DFT results

Formula	System	Method	Remark	Result
Ca/Ta co-substituted Pca2₁ Hf0.5Zr0.5O2 (Ca on 6.25% of cation sites, Ta on 12.5% of cation sites)	fully relaxed Hf13Zr13Ta4Ca2O64 supercell, one special quasi-random structure	r2SCAN+rVV10	-	mean Bader charge of Ta 3.03 e; mean Bader charge of Hf 2.73 e; mean Bader charge of Zr 2.69 e; mean Bader charge of Ca 1.58 e; mean Bader charge of O -1.34 e
Ba-Ta co-doped m-ZrO2 (P21/c), 6.25 cat% Ba and 12.5 cat% Ta	fully relaxed Zr26Ta4Ba2O64 supercell, one special quasi-random structure	r2SCAN+rVV10	-	mean Bader charge of Ta 3.01 e; mean Bader charge of Zr 2.68 e; mean Bader charge of Ba 1.54 e; mean Bader charge of O -1.33 e
Ba+Ta co-substituted HfO2 with the tetragonal P42/nmc structure (cation-site fractions: 3.12% Ba, 6.25% Ta)	fully relaxed Hf29Ta2BaO64 supercell, one special quasi-random structure	r2SCAN+rVV10	the tetragonal cell is distorted, and is tetragonal only on average	mean Bader charge of Ta 3.02 e; mean Bader charge of Hf 2.74 e; mean Bader charge of Ba 1.53 e; mean Bader charge of O -1.36 e